First-principles data

## strontium and hafnium co-doped GaN, rocksalt phase, at 4.17% and 4.17% of the cation sites, respectively, cell and ions relaxed to zero stress, single Ga44Sr2Hf2N48 SQS cell
r2SCAN+rVV10 results
ECN of Ga: 5.7
mean bond length around Ga: 2.112 Å
ECN of Hf: 6.0
mean bond length around Hf: 2.185 Å
ECN of Sr: 6.0
mean bond length around Sr: 2.385 Å

## polar orthorhombic (Pca21) ZrO2 with Ga on 6.25% of the cation sites and compensating vacancies on 1.56% of the O sites, on a (111) polar-phase template at +3% epitaxial strain, in its own energetically favored orientation, one Zr30Ga2O63 quasirandom configuration
r2SCAN+rVV10 results
remark: the best-oriented polar phase is strongly distorted
ECN of Ga: 4.9
mean bond length around Ga: 1.965 Å
ECN of Zr: 6.4
mean bond length around Zr: 2.141 Å
ECN of O: 3.2
mean bond length around O: 2.132 Å

## wurtzite GaN with 8.33% Be and 8.33% Hf on the cation sublattice, cell and ions relaxed to zero stress, single Ga40Be4Hf4N48 SQS cell
r2SCAN+rVV10 results
ECN of Ga: 4.0
mean bond length around Ga: 1.947 Å
ECN of Be: 4.0
mean bond length around Be: 1.828 Å
ECN of Hf: 4.0
mean bond length around Hf: 2.030 Å

## layered hexagonal GaN co-doped with 8.33 cat% Mg and 8.33 cat% Si, held flat, epitaxial constraint: wurtzite-phase (0001), biaxial strain -2%, single quasirandom configuration, Ga40Mg4Si4N48
r2SCAN+rVV10 results
ECN of Ga: 3.1
mean bond length around Ga: 1.827 Å
ECN of Mg: 3.4
mean bond length around Mg: 1.929 Å
ECN of Si: 3.4
mean bond length around Si: 1.701 Å

## zinc blende GaN doped with 16.7% Cr on the cation sites, cell and ions relaxed to zero stress, single Ga40Cr8N48 SQS cell
r2SCAN+rVV10 results
ECN of Ga: 4.0
mean bond length around Ga: 1.945 Å
ECN of Cr: 4.0
mean bond length around Cr: 1.950 Å
ECN of N: 4.0
mean bond length around N: 1.946 Å

## beryllium and silicon co-doped GaN, rocksalt phase, at 8.33% and 8.33% of the cation sites, respectively, cell and ions relaxed to zero stress, single Ga40Be4Si4N48 SQS cell
r2SCAN+rVV10 results
ECN of Ga: 5.8
mean bond length around Ga: 2.089 Å
ECN of Si: 5.9
mean bond length around Si: 1.937 Å
ECN of Be: 3.0
mean bond length around Be: 1.724 Å

## zinc blende GaN with Sr on 16.7% of the cation sites and Ge on 16.7% of the cation sites, stress-free, one quasi-random Ga32Sr8Ge8N48 cell
r2SCAN+rVV10 results
ECN of Ga: 3.8
mean bond length around Ga: 1.958 Å
ECN of Ge: 3.9
mean bond length around Ge: 1.892 Å
ECN of Sr: 4.0
mean bond length around Sr: 2.381 Å

## layered hexagonal (held flat) GaN with Be on 25% of the cation sites and Hf on 25% of the cation sites, stress-free, one quasi-random Ga24Be12Hf12N48 cell
r2SCAN+rVV10 results
ECN of Ga: 3.6
mean bond length around Ga: 1.951 Å
ECN of Be: 3.0
mean bond length around Be: 1.735 Å
ECN of Hf: 4.4
mean bond length around Hf: 2.079 Å

## layered hexagonal GaN co-doped with 16.7 cat% Ca and 16.7 cat% Zr, held flat, epitaxial constraint: wurtzite-phase (0001), biaxial strain 0%, single quasirandom configuration, Ga32Ca8Zr8N48
r2SCAN+rVV10 results
ECN of Ga: 3.2
mean bond length around Ga: 1.892 Å
ECN of Ca: 4.2
mean bond length around Ca: 2.252 Å
ECN of Zr: 4.2
mean bond length around Zr: 2.081 Å

## layered hexagonal (held flat) GaN with In on 16.7% of the cation sites, clamped to the wurtzite phase's (0001) plane at +3% biaxial strain, one quasi-random Ga40In8N48 cell
r2SCAN+rVV10 results
ECN of Ga: 3.3
mean bond length around Ga: 1.913 Å
ECN of In: 4.1
mean bond length around In: 2.128 Å
ECN of N: 3.2
mean bond length around N: 1.933 Å